When N on O's site next to interstitial H in monoclinic HfO2 (space group P21/c) (charge +1, spin 1/2, on the O site with 3 Hf at a mean 2.08 Å, about C1 symmetry, nucleus: O with 3 Hf at 2.05 to 2.16 Å, 2.5 Å from the atom with the most spin) is calculated with HSE06 (remark: this charge is never the stable one; the sign means little, as η is near 1), the CQ(¹⁷O) is 0.96 MHz and the EFG asymmetry parameter η is 0.93. When the complex formed by B incorporated on the Si sublattice and Al incorporated on the Si sublattice (B_Si–Al_Si) in alpha-quartz SiO2 (charge -1, spin 1/2, about C1 symmetry, nucleus: O with 1 B at 1.44 Å and 1 Si at 1.60 Å, 2.3 Å from the atom with the most spin) is calculated with r2SCAN on HSE06 geometries (remark: HSE06, which gave the structure, may spread the hole too far), the CQ(¹⁷O) is -5.40 MHz and the spin-up minus spin-down electron count in the atom's Voronoi cell is 0.101 electrons.